- AgAu2Ga [P4/mmm]: DFT-PBEsol density of states within about 0.2 eV of the Fermi level 0.370 states/eV per atom, mean Fermi velocity 9.384 10⁵ m/s, Drude plasma energy (mean over directions) 8.280 eV, Drude plasma energy (in the basal plane) 8.610 eV, Drude plasma energy (along c) 7.577 eV, resistivity times mean free path, ρλ (mean over directions) 8.300 10⁻¹⁶ Ω m²
- GaNiSc [P6_3/mmc]: WC density of states within about 0.2 eV of the Fermi level 0.521 states/eV per atom
- HfSe6TiZr [P312], at 0.5 GPa: vdW-DF-cx density of states within about 0.2 eV of the Fermi level 0.197 states/eV per atom
- MgPd5 [Cmmm], (001) in-plane biaxial strain of +2.4%: DFT-HSE06 density of states within about 0.2 eV of the Fermi level 0.615 states/eV per atom, energy relative to the unstrained cell 5.561 meV/atom, mean in-plane stress, positive in tension 2.022 GPa
- WCrSi2C4 [P3m1]: vdW-DF-cx density of states within about 0.2 eV of the Fermi level 0.389 states/eV per atom, spin polarisation near the Fermi level 4.63 %, largest spin moment on one atom 1.808 μB
- Ga4ScZr [F-43m]: r²SCAN-L density of states within about 0.2 eV of the Fermi level 0.435 states/eV per atom
- CHfN2Nb3 [Imm2]: DFT-HSE06 density of states within about 0.2 eV of the Fermi level 0.369 states/eV per atom
- C2Hf3N2Nb [Cmmm]: LAK density of states within about 0.2 eV of the Fermi level 0.284 states/eV per atom
- AsCu2 [Fm-3m]: DFT-HSE06 density of states within about 0.2 eV of the Fermi level 0.309 states/eV per atom, mean Fermi velocity 10.26 10⁵ m/s
- NW [Pm-3m], (001) in-plane biaxial strain of -1%: OFR2 density of states within about 0.2 eV of the Fermi level 0.278 states/eV per atom, energy relative to the unstrained cell 7.099 meV/atom, mean in-plane stress, positive in tension -9.774 GPa
- PtRh2Ti3 [P4/mmm]: DFT-r2SCAN density of states within about 0.2 eV of the Fermi level 1.104 states/eV per atom, Drude plasma energy (mean over directions) 4.853 eV, Drude plasma energy (in the basal plane) 4.684 eV, Drude plasma energy (along c) 5.173 eV, resistivity times mean free path, ρλ (mean over directions) 7.447 10⁻¹⁶ Ω m², resistivity times mean free path, ρλ (in the basal plane) 7.668 10⁻¹⁶ Ω m²
- Hf3Sb2 [R-3m]: DFT-PBEsol density of states within about 0.2 eV of the Fermi level 0.713 states/eV per atom
- Y4AsBiSb2 [Cmmm], -2.4% biaxial strain in the (001) plane: DFT-HSE06 density of states within about 0.2 eV of the Fermi level 0.096 states/eV per atom, energy relative to the unstrained cell 14.02 meV/atom, mean in-plane stress, positive in tension -3.386 GPa
- LaPb2S3 [P-3m1]: WC density of states within about 0.2 eV of the Fermi level 0.588 states/eV per atom
- Co8N [Fm-3m]: optB86b-vdW density of states within about 0.2 eV of the Fermi level 1.179 states/eV per atom, spin polarisation near the Fermi level -53.34 %, largest spin moment on one atom 1.872 μB
- Au4AgIn [C2/m], +1.6% uniaxial strain along [001]: vdW-DF3-opt1 density of states within about 0.2 eV of the Fermi level 0.325 states/eV per atom
- AlMg2Sn [I4/mmm]: HISS+SOC density of states within about 0.2 eV of the Fermi level 0.346 states/eV per atom, mean Fermi velocity 13.88 10⁵ m/s
- GeSi2Ti2 [Immm]: LAK density of states within about 0.2 eV of the Fermi level 0.305 states/eV per atom
- β-AuSe [C2/m], +1% uniaxial strain along [001]: rev-vdW-DF2 density of states within about 0.2 eV of the Fermi level 0.089 states/eV per atom
- In2Rh [Fm-3m]: HISS density of states within about 0.2 eV of the Fermi level 0.396 states/eV per atom, mean Fermi velocity 11.33 10⁵ m/s, shear modulus (Hill average) 32.81 GPa, Young's modulus (Hill average) 89.64 GPa, elastic constant C11 155.6 GPa, elastic constant C12 89.71 GPa
- BiInO2Y6 [Fm-3m], +0.5% axial strain in the [110] direction: DFT-PBEsol density of states within about 0.2 eV of the Fermi level 0.890 states/eV per atom, energy relative to the unstrained cell 0.154 meV/atom, uniaxial stress, positive in tension 0.440 GPa
- AlCoIrTi [F-43m], at 4 GPa: DFT-r2SCAN density of states within about 0.2 eV of the Fermi level 0.266 states/eV per atom, mean Fermi velocity 4.599 10⁵ m/s, spin polarisation near the Fermi level 99.94 %, largest spin moment on one atom 1.264 μB
- BiInO2 [P6_3/mmc]: LDA (VWN) density of states within about 0.2 eV of the Fermi level 0.144 states/eV per atom
- AuHf4N2Sn [P-6m2]: HISS density of states within about 0.2 eV of the Fermi level 0.293 states/eV per atom
- MgNi2Al [P63/mmc]: LAK density of states within about 0.2 eV of the Fermi level 0.563 states/eV per atom
- AlCu2Ti [Fm-3m]: PBEsol+SOC density of states within about 0.2 eV of the Fermi level 0.425 states/eV per atom, mean Fermi velocity 4.933 10⁵ m/s
- Ga2PdSrZn [I-4m2]: DFT-r2SCAN density of states within about 0.2 eV of the Fermi level 0.446 states/eV per atom, Drude plasma energy (mean over directions) 5.225 eV, Drude plasma energy (in the basal plane) 5.212 eV, Drude plasma energy (along c) 5.253 eV, resistivity times mean free path, ρλ (mean over directions) 14.22 10⁻¹⁶ Ω m², resistivity times mean free path, ρλ (in the basal plane) 13.44 10⁻¹⁶ Ω m²
- AlAsGa2P2 [P-3m1], keeping the In2AlP2As lattice: DFT-HSE06 density of states within about 0.2 eV of the Fermi level 0.328 states/eV per atom
- AuZn2Zr3 [P4mm]: r²SCAN+D3(BJ)-ATM+SOC density of states within about 0.2 eV of the Fermi level 0.416 states/eV per atom
- TiTaPtAl5 [Pmm2]: AM05 density of states within about 0.2 eV of the Fermi level 0.499 states/eV per atom
- Au2LaP2Sr [P-3m1], -1.2% axial strain in the [11-20] direction: DFT (LDA) density of states within about 0.2 eV of the Fermi level 0.367 states/eV per atom
- AlGeMn2 [I4mm], +1% axial strain in the [110] direction: DFT-r2SCAN (remark: doubtful: the average over energy may be far from the value at the Fermi level itself, and can even change the other way) density of states within about 0.2 eV of the Fermi level 0.595 states/eV per atom